| Formula | Case | Method | Remark | Singlet–quintet electronic energy gap, E(singlet) − E(quintet) [eV] |
|---|---|---|---|---|
| gaseous NiO2 | name: nickel dioxide | ωB97M-V//ωB97X-D3(BJ) | the singlet is spin-contaminated, so the true gap may differ much; a ground state's spin is unsure | 0.35 |